DFT (r2SCAN) predicts that the (10-10) facet of Ti6BP2 [P-62m, hexagonal] (16.9 Å thick film) has a surface formation energy of 2.4 J m-2.

PET-OMAD-S (machine-learned potential) gives the (101) surface of Nb5IrRh4 [P4/mmm] (8.4 Å film) a surface formation energy of 2.6 J m-2.